Calculated properties

* dimerized Ge(100) slab (2×1 reconstruction, one terminal H per dimer atom), band of the symmetric C-H stretch of CH3 bonded to N (mixed with the C-H stretch of CH2 bonded to C and N; the higher in wavenumber of 2 such; one mode per cell) at the reacting site after the step Ge-H* + Hf(NEtMe)4 → Ge-Hf(NEtMe)3* + HNEtMe, 1.3 nm² cell: r2SCAN+rVV10 (remark: not checked against measurements; the product may have lower forms) infrared intensity (per cell, field normal to the surface) 0.1 km/mol
* conversion of adsorbed CH3 and adsorbed oxygen into adsorbed CH2 and adsorbed OH on Rh(100): RPBE//rev-vdW-DF2 activation barrier from the separately adsorbed reactants 0.98 eV